Calculated properties

formula & symmetry & case & functional & migration barrier for F by vacancies in all three directions [eV] \\
\hline
BiOF & P$\bar{4}$3m, #215 & ion: F, by: vacancy, directions: 3 & PBEsol (on a learned potential's structures, which DFT didn't relax again where its forces were small, with any size correction from that potential's own relaxations) & 0.36 \\